Calculated properties

Compound  Space group  System  Functional  Remark  Result
elementary step AlH2(N(CH3)2)* → AlH(N(CH3)2)* + H* over the Mo(110) slab  -  -  harmonic transition-state theory on optB88-vdW//rev-vdW-DF2  the same calculation in rev-vdW-DF2 missed its lab check on barriers  decadic logarithm of the forward rate coefficient in s⁻¹ at 200 °C 12.6; decadic logarithm of the forward rate coefficient in s⁻¹ at 300 °C 12.7; decadic logarithm of the forward rate coefficient in s⁻¹ at 400 °C 12.7; common logarithm of the reaction probability per molecule striking the surface from the gas at 300 °C 0.0
MgO  Fm-3m  interstitial H, charge 0, spin 1/2, about Td symmetry  DD-PBE0 on HSE06 geometries  this charge is never the stable one  total spin population on the H atoms 0.52 electrons; total spin population on the Mg atoms 0.02 electrons; total spin population on the O atoms 0.46 electrons
WF6 adsorbed on AlN(0001), with NH2 on three in four of the top Al atoms and NH3 on the rest  -  coverage 1.00 per nm², intact  r2SCAN+rVV10  the gap nearly closes, so it's sensitive to the cell and method; the slab has an unscreened polarization field  adsorbate charge state from Bader charge analysis (net charge, electron gain negative) -0.08 e; adsorption-induced vacuum level shift 0.18 eV
a-InGaZnO4 with a surface OH coverage of 6.9 per nm²  -  reaction O-H* + Ru(EtCp)2 → O-Ru(EtCp)* + EtCpH (Ru(EtCp)2 = bis(ethylcyclopentadienyl)ruthenium) at a full inhibitor layer of (dimethylamino)trimethylsilane (bound by SiMe3(NMe2) + H* → SiC3H9* + C2H7N; 3.4 per nm²), 1.16 nm² supercell  r2SCAN+rVV10  not checked against measurements; crowded by its periodic images; from a constrained structure, not a true saddle; one patch of a glass that a learned potential made; the slab has a lower form  Ea from the adsorbed state 5.13 eV